Formula & System & Theory & Remark & Result \\
\hline
reaction Ru(C6H6)(chd)* → Ru(chd)* + C6H6* on Al-terminated RuAl(100) precovered with 1.2 chd per nm² & 1.61 nm² cell, chd: 1,3-cyclohexadiene & harmonic transition-state theory on r²SCAN+rVV10//rev-vdW-DF2 & the same calculation in rev-vdW-DF2 missed its lab check on clean surfaces' barriers; DFT didn't follow the whole path; may be too fast, as any rise to the separated fragments isn't counted & log10 of the forward rate constant in s⁻¹ (200 °C) -4.2; log10 of the forward rate constant in s⁻¹ (300 °C) -1.4; log10 of the forward rate constant in s⁻¹ (400 °C) 0.5; log10 of the reaction probability per collision from the gas (300 °C, if the layer doesn't block it) -11.7 \\
reaction TiCp2* → Ti(Cp)* + (Cp)* on N/Ti-terminated TiN(100) & - & harmonic transition-state theory on optB88-vdW//rev-vdW-DF2 & the same calculation in rev-vdW-DF2 missed its lab check on barriers; the saddle has no imaginary mode on a rigid slab; DFT didn't follow the whole path & log10 of the forward rate constant in s⁻¹ (200 °C) 9.0; log10 of the forward rate constant in s⁻¹ (300 °C) 9.9; log10 of the forward rate constant in s⁻¹ (400 °C) 10.5; log10 of the backward rate constant in s⁻¹ (300 °C, per site at unit coverages) 10.5 \\
*(CH3)3CNH2 → *CH3C(CH2)(CH3)NH2 + *H on PF3*-precovered Ir(111), 2.9 PF3* nm⁻² & 1.03 nm² surface supercell & harmonic transition-state theory on RPBE//rev-vdW-DF2 & may be too fast, as any rise to the separated fragments isn't counted & log10 of the forward rate constant in s⁻¹ (200 °C) 0.9; log10 of the forward rate constant in s⁻¹ (300 °C) 2.9; log10 of the forward rate constant in s⁻¹ (400 °C) 4.3 \\
surface reaction SiHCl3_ad → SiHCl2_ad + Cl_ad on Si-terminated MoSi2(112) (tetragonal phase) in the presence of 5.6 coadsorbed I per nm² & 1.24 nm² surface supercell & harmonic transition-state theory on RPBE//rev-vdW-DF2 & the surface itself rearranges; the barrier may be too high, as the path starts above the reactants' lowest state; the layer rearranges into a higher form than its reference, and a lower one may exist; the search may have missed a lower arrangement of the layer; the reactant is unbound in this method, so this means little & log10 of the forward rate constant in s⁻¹ (200 °C) -18.2; log10 of the forward rate constant in s⁻¹ (300 °C) -13.0; log10 of the forward rate constant in s⁻¹ (400 °C) -9.3 \\
decomposition of chemisorbed or physisorbed Hf(NH3)F4 to surface-bound Hf(NH2)F4 and H on Hf/N-terminated HfN(100) & - & harmonic transition-state theory on optB88-vdW//rev-vdW-DF2 & the same calculation in rev-vdW-DF2 missed its lab check on barriers & log10 of the forward rate constant in s⁻¹ (200 °C) 1.9; log10 of the forward rate constant in s⁻¹ (300 °C) 3.6; log10 of the forward rate constant in s⁻¹ (400 °C) 4.8; log10 of the backward rate constant in s⁻¹ (300 °C, per site at unit coverages) -9.7 \\
the reaction SiH2Cl2* → SiH2Cl* + Cl* on Si-terminated NbSi2(10-12) precovered with 7.8 CH3 per nm² & 1.53 nm² cell & harmonic transition-state theory on r²SCAN+rVV10//rev-vdW-DF2 & the same calculation in rev-vdW-DF2 missed its lab check on clean surfaces' barriers; the surface itself rearranges; it may split as it lands; the layer rearranges into a higher form than its reference, and a lower one may exist; may include a further rebuilding of the surface & log10 of the forward rate constant in s⁻¹ (200 °C) 0.7; log10 of the forward rate constant in s⁻¹ (300 °C) 2.4; log10 of the forward rate constant in s⁻¹ (400 °C) 3.6 \\
reaction Ru(EtCp)(dmpd)* + O* → Ru(cyclo[C(CH2CH3)CCHCHCH])(dmpd)* + OH* on Ru(10-15) precovered with 5.9 O per nm² & 1.69 nm² cell, dmpd: 2,4-dimethylpentadienyl & harmonic transition-state theory on RPBE//rev-vdW-DF2 & the layer rearranges into a higher form than its reference, and a lower one may exist; the barrier may be far too high, as the path may not begin at the reactant's lowest pose; the search may have missed a lower arrangement of the layer; may be too fast, as any rise to the separated fragments isn't counted & log10 of the forward rate constant in s⁻¹ (200 °C, per site at unit coverages) -11.3; log10 of the forward rate constant in s⁻¹ (300 °C, per site at unit coverages) -7.1; log10 of the forward rate constant in s⁻¹ (400 °C, per site at unit coverages) -4.2 \\
*NH3 → *NH2 + *H on CO*-precovered Mo(321), 9.0 CO* nm⁻² & 1.11 nm² surface supercell & harmonic transition-state theory on r²SCAN+rVV10//rev-vdW-DF2 & the same calculation in rev-vdW-DF2 missed its lab check on clean surfaces' barriers; the layer has a lower arrangement that the search missed; the search may have missed a lower arrangement of the layer & log10 of the forward rate constant in s⁻¹ (200 °C) 0.8; log10 of the forward rate constant in s⁻¹ (300 °C) 2.8; log10 of the forward rate constant in s⁻¹ (400 °C) 4.2 \\
Al(C2H5)I* → AlI* + C2H5* step on Al-terminated D0₂₃ ZrAl3(110) & - & harmonic transition-state theory on rev-vdW-DF2 & this method missed its lab check on barriers & log10 of the forward rate constant in s⁻¹ (200 °C) 7.5; log10 of the forward rate constant in s⁻¹ (300 °C) 8.3; log10 of the forward rate constant in s⁻¹ (400 °C) 8.9; log10 of the backward rate constant in s⁻¹ (300 °C, per site at unit coverages) 11.8 \\
the reaction SiH3CH3* → CH3* + SiH3* on Si-terminated Mo3Si(110) precovered with 7.4 Br per nm² & 1.35 nm² cell & harmonic transition-state theory on rev-vdW-DF2 & this method missed its lab check on clean surfaces' barriers & log10 of the forward rate constant in s⁻¹ (200 °C) -3.4; log10 of the forward rate constant in s⁻¹ (300 °C) -1.2; log10 of the forward rate constant in s⁻¹ (400 °C) 0.4; log10 of the reaction probability per collision from the gas (300 °C, if the layer doesn't block it) -14.1 \\
cyclo[C(CH3)(SiCl3)CHCHCHCH]* → cyclo[C(CH3)(SiCl2)CHCHCHCH]* + Cl* over Si-terminated HfSi(210) in the b < c < a axis setting & - & harmonic transition-state theory on rev-vdW-DF2 & this method missed its lab check on barriers & log10 of the forward rate constant in s⁻¹ (200 °C) 5.1; log10 of the forward rate constant in s⁻¹ (300 °C) 6.5; log10 of the forward rate constant in s⁻¹ (400 °C) 7.5; log10 of the backward rate constant in s⁻¹ (300 °C, per site at unit coverages) -11.4; log10 of the reaction probability per collision from the gas (300 °C) -1.9 \\
the reaction MoOBr4* → MoBr4* + O* on Si-terminated Mo5Si3(110) & - & harmonic transition-state theory on RPBE//rev-vdW-DF2 & the barrier may be far too high, as the path may not begin at the reactant's lowest pose & log10 of the forward rate constant in s⁻¹ (200 °C) 4.3; log10 of the forward rate constant in s⁻¹ (300 °C) 5.8; log10 of the forward rate constant in s⁻¹ (400 °C) 6.9; log10 of the backward rate constant in s⁻¹ (300 °C, per site at unit coverages) 1.2; log10 of the reaction probability per collision from the gas (300 °C) 0.0 \\
the reaction CH3O* → HCHO* + H* on Si/Ti-terminated Ti5Si3(0001) & - & harmonic transition-state theory on optB88-vdW//rev-vdW-DF2 & the same calculation in rev-vdW-DF2 missed its lab check on barriers; the program warned about an electronic state & log10 of the forward rate constant in s⁻¹ (200 °C) 3.2; log10 of the forward rate constant in s⁻¹ (300 °C) 4.7; log10 of the forward rate constant in s⁻¹ (400 °C) 5.8; log10 of the backward rate constant in s⁻¹ (300 °C, per site at unit coverages) -1.3 \\
reaction Rh(acac)(cod)* → Rh(cod)* + acac* on Rh(211) precovered with 1.1 acac per nm² & 1.78 nm² cell, acac: acetylacetonate, cod: 1,5-cyclooctadiene & harmonic transition-state theory on rev-vdW-DF2 & this method missed its lab check on clean surfaces' barriers; the barrier may be far too high, as the path may not begin at the reactant's lowest pose; may be too fast, as any rise to the separated fragments isn't counted & log10 of the forward rate constant in s⁻¹ (200 °C) -3.3; log10 of the forward rate constant in s⁻¹ (300 °C) -0.2; log10 of the forward rate constant in s⁻¹ (400 °C) 1.9; log10 of the reaction probability per collision from the gas (300 °C, if the layer doesn't block it) 0.0 \\
reaction Co(tmeda)Cl2* → Co(tmeda)Cl* + Cl* on Si-terminated CoSi2(111) precovered with 2.7 N(CH3)2 per nm² & 1.49 nm² cell, tmeda: tetramethylethylenediamine & harmonic transition-state theory on RPBE//rev-vdW-DF2 & a bond is so stretched that an adsorbate may be little more than its pieces; includes a transfer of charge that depends on the cell, and is probably overstated; only an estimate, as no saddle converged; may be too fast, as any rise to the separated fragments isn't counted; the reactant is unbound in this method, so this means little & log10 of the forward rate constant in s⁻¹ (200 °C) 10.8; log10 of the forward rate constant in s⁻¹ (300 °C) 11.0; log10 of the forward rate constant in s⁻¹ (400 °C) 11.1 \\
Co(CH2CHCH2)(CO)3* dissociation into Co(CH2CHCH2)(CO)2* and CO* on Co(0001) & - & harmonic transition-state theory on rev-vdW-DF2 & this method missed its lab check on barriers; a ligand is bound by another atom than usual; it probably has a faster way to split; the saddle is mainly another motion than the bond's breaking & log10 of the forward rate constant in s⁻¹ (200 °C) 10.9; log10 of the forward rate constant in s⁻¹ (300 °C) 11.2; log10 of the forward rate constant in s⁻¹ (400 °C) 11.4 \\
reaction Al(CH3)(Cp)* → Al(Cp)* + CH3* on Al/Rh-terminated RhAl(110) & - & harmonic transition-state theory on r²SCAN+rVV10//rev-vdW-DF2 & the same calculation in rev-vdW-DF2 missed its lab check on barriers; an adsorbate's ring lies on the surface, and has nearly left its metal & log10 of the forward rate constant in s⁻¹ (200 °C) -0.6; log10 of the forward rate constant in s⁻¹ (300 °C) 2.0; log10 of the forward rate constant in s⁻¹ (400 °C) 3.8 \\
reaction N2* → 2 N* on Si-terminated tetragonal WSi2(112) precovered with 14.5 Si per nm² & 1.24 nm² surface supercell & harmonic transition-state theory on optB88-vdW//rev-vdW-DF2 & the same calculation in rev-vdW-DF2 missed its lab check on clean surfaces' barriers; the surface itself rearranges; the layer rearranges into a lower form than its reference; an adsorbed state may be short-lived; the barrier may be far too high, as the path may not begin at the reactant's lowest pose; the search may have missed a lower arrangement of the layer & log10 of the forward rate constant in s⁻¹ (200 °C) -0.4; log10 of the forward rate constant in s⁻¹ (300 °C) 1.2; log10 of the forward rate constant in s⁻¹ (400 °C) 2.3 \\
decomposition of SiH3I* to SiH2I* and H* on the Sc/Si-terminated (010) surface of ScSi indexed with c < a < b & - & harmonic transition-state theory on rev-vdW-DF2 & this method missed its lab check on barriers; a pose with a barely broken bond is lower; the path may rise further; the barrier may be far too high, as the path may not begin at the reactant's lowest pose; it probably has a faster way to split; only an estimate, as no saddle converged & log10 of the forward rate constant in s⁻¹ (200 °C) 0.0; log10 of the forward rate constant in s⁻¹ (300 °C) 2.3; log10 of the forward rate constant in s⁻¹ (400 °C) 3.9 \\
the reaction CoH(PF3)4* → Co(PF3)4* + H* on Co/Si-terminated CoSi(100) precovered with 3.8 I per nm² & 1.56 nm² cell & harmonic transition-state theory on rev-vdW-DF2 & this method missed its lab check on clean surfaces' barriers; the search may have missed a lower arrangement of the layer; may be too fast, as any rise to the separated fragments isn't counted & log10 of the forward rate constant in s⁻¹ (200 °C) 4.9; log10 of the forward rate constant in s⁻¹ (300 °C) 6.2; log10 of the forward rate constant in s⁻¹ (400 °C) 7.2 \\
reaction Cu(cyclo[CCHCHCHCH])(P(CH3)3)* → Cu(P(CH3)3)* + cyclo[CCHCHCHCH]* on Al-terminated θ-CuAl2(001) & - & harmonic transition-state theory on optB88-vdW//rev-vdW-DF2 & the same calculation in rev-vdW-DF2 missed its lab check on barriers; no saddle, as the path falls straight to the products & log10 of the forward rate constant in s⁻¹ (200 °C) 11.3; log10 of the forward rate constant in s⁻¹ (300 °C) 11.5; log10 of the forward rate constant in s⁻¹ (400 °C) 11.6; log10 of the backward rate constant in s⁻¹ (300 °C, per site at unit coverages) 5.5 \\
AlCl3* dissociating to AlCl2* + Cl* on Al/Ni-terminated NiAl(110) at 1.2 iPr-amd/nm² & 1.64 nm² cell, iPr-amd: N,N'-diisopropylacetamidinate & harmonic transition-state theory on RPBE//rev-vdW-DF2 & the barrier may be too high, as the path starts above the reactants' lowest state; may be too fast, as any rise to the separated fragments isn't counted; the reactant is unbound in this method, so this means little & log10 of the forward rate constant in s⁻¹ (200 °C) 10.9; log10 of the forward rate constant in s⁻¹ (300 °C) 11.2; log10 of the forward rate constant in s⁻¹ (400 °C) 11.5 \\
reaction ScHCp2* → ScCp2* + H* on Al/Sc-terminated Al3Sc(111) & - & harmonic transition-state theory on optB88-vdW//rev-vdW-DF2 & the same calculation in rev-vdW-DF2 missed its lab check on barriers; an adsorbate's ring lies on the surface, and has nearly left its metal & log10 of the forward rate constant in s⁻¹ (200 °C) 11.4; log10 of the forward rate constant in s⁻¹ (300 °C) 11.7; log10 of the forward rate constant in s⁻¹ (400 °C) 11.9 \\
reaction TiCpCl3* → TiCpCl2* + Cl* on Si-terminated C54-TiSi2(111) precovered with 3.7 N(CH3)2 per nm² & 1.36 nm² surface supercell & harmonic transition-state theory on rev-vdW-DF2 & this method missed its lab check on clean surfaces' barriers; the layer rearranges into a higher form than its reference, and a lower one may exist; may be too fast, as any rise to the separated fragments isn't counted & log10 of the forward rate constant in s⁻¹ (200 °C) -0.6; log10 of the forward rate constant in s⁻¹ (300 °C) 1.7; log10 of the forward rate constant in s⁻¹ (400 °C) 3.4; log10 of the reaction probability per collision from the gas (300 °C, if the layer doesn't block it) -9.8 \\
Al(C2H5)3* → Al(C2H5)2* + C2H5* step on a mixed Al/Co-terminated CoAl(110) slab carrying 4.4 co-adsorbed C2H5 per nm² beforehand & 0.91 nm² surface supercell & harmonic transition-state theory on rev-vdW-DF2 & this method missed its lab check on clean surfaces' barriers; an adsorbed state may be short-lived; it may split as it lands; the layer rearranges into a higher form than its reference, and a lower one may exist; getting through the layer probably has a higher barrier; may be too fast, as any rise to the separated fragments isn't counted & log10 of the forward rate constant in s⁻¹ (200 °C) 3.9; log10 of the forward rate constant in s⁻¹ (300 °C) 5.0; log10 of the forward rate constant in s⁻¹ (400 °C) 5.7 \\
the reaction Mo(cyclo[CCHCHCHCH])(Cp)* → Mo(Cp)* + cyclo[CCHCHCHCH]* on Mo/N-terminated β-Mo2N(001) & - & harmonic transition-state theory on r²SCAN+rVV10//rev-vdW-DF2 & the same calculation in rev-vdW-DF2 missed its lab check on barriers; an adsorbate's ring lies on the surface, and has nearly left its metal; the saddle has no imaginary mode on a rigid slab; the barrier may be too low, as DFT didn't follow the whole path; the barrier may be far too high, as the path may not begin at the reactant's lowest pose & log10 of the forward rate constant in s⁻¹ (200 °C) -1.9; log10 of the forward rate constant in s⁻¹ (300 °C) 0.9; log10 of the forward rate constant in s⁻¹ (400 °C) 2.9 \\
elementary step CH2CHCH* → CHCHCH* + H* on the Al/Cu-terminated η2-CuAl(001) surface, with cell axes ordered b < c < a & - & harmonic transition-state theory on RPBE//rev-vdW-DF2 & - & log10 of the forward rate constant in s⁻¹ (200 °C) 1.7; log10 of the forward rate constant in s⁻¹ (300 °C) 3.6; log10 of the forward rate constant in s⁻¹ (400 °C) 5.0; log10 of the backward rate constant in s⁻¹ (300 °C, per site at unit coverages) 6.3 \\
reaction Ni(acac)* → Ni(CH3C(O)CHC(CH2)O)* + H* on Al-terminated Ni2Al3(10-11) & acac: acetylacetonate & harmonic transition-state theory on RPBE//rev-vdW-DF2 & the barrier may be too low, as DFT didn't follow the whole path & log10 of the forward rate constant in s⁻¹ (200 °C) 9.7; log10 of the forward rate constant in s⁻¹ (300 °C) 10.2; log10 of the forward rate constant in s⁻¹ (400 °C) 10.5; log10 of the backward rate constant in s⁻¹ (300 °C, per site at unit coverages) 12.3 \\
elementary step Ta(CH3O)5(NH3)* → Ta(CH3O)5(NH2)* + H* on the N-terminated (10-11) surface of ε-phase TaN & - & harmonic transition-state theory on r²SCAN+rVV10//rev-vdW-DF2 & the same calculation in rev-vdW-DF2 missed its lab check on barriers; the barrier may be too low, as DFT didn't follow the whole path & log10 of the forward rate constant in s⁻¹ (200 °C) 1.5; log10 of the forward rate constant in s⁻¹ (300 °C) 3.4; log10 of the forward rate constant in s⁻¹ (400 °C) 4.8; log10 of the backward rate constant in s⁻¹ (300 °C, per site at unit coverages) -1.2 \\
hydrogen loss from adsorbed CH3N(CH2)CHC(CH2)O (CH3N(CH2)CHC(CH2)O* → CH3N(CH)CHC(CH2)O* + H*) on the Ni/Si-terminated NiSi(010) slab with bulk axes b < a < c & - & harmonic transition-state theory on rev-vdW-DF2 & this method missed its lab check on barriers & log10 of the forward rate constant in s⁻¹ (200 °C) 1.4; log10 of the forward rate constant in s⁻¹ (300 °C) 3.5; log10 of the forward rate constant in s⁻¹ (400 °C) 5.0; log10 of the backward rate constant in s⁻¹ (300 °C, per site at unit coverages) 5.2 \\
reaction Al(CH3)2Cl* → Al(CH3)Cl* + CH3* on Al/Ir-terminated IrAl(110) precovered with 2.9 CH2CHCH2 per nm² & 1.02 nm² surface supercell & harmonic transition-state theory on optB88-vdW//rev-vdW-DF2 & the same calculation in rev-vdW-DF2 missed its lab check on clean surfaces' barriers; no saddle, and the path may rise further; may be too fast, as any rise to the separated fragments isn't counted & log10 of the forward rate constant in s⁻¹ (200 °C) 8.8; log10 of the forward rate constant in s⁻¹ (300 °C) 9.5; log10 of the forward rate constant in s⁻¹ (400 °C) 9.9; log10 of the reaction probability per collision from the gas (300 °C, if the layer doesn't block it) 0.0 \\